formula & space group & system & theory & remark & result \\
\hline
ZnIr2Mo & P4/mmm & - & r²SCAN & - & E_form -0.32 eV atom⁻¹ \\
PdNa2C2 & P-3m1 & -1.2% strain applied along the [0001] axis & r²SCAN & - & average volume per atom 17.7 Å³ per atom \\
BiRbK2F6 & R3 & +2% equibiaxial strain in (11-20) & r²SCAN & without LO-TO splitting & highest phonon wavenumber at q = 0 (without LO–TO splitting) 423 1/cm \\
SnInAu6 & Fm-3m & - & GAM & - & average volume per atom 20.0 Å³ per atom \\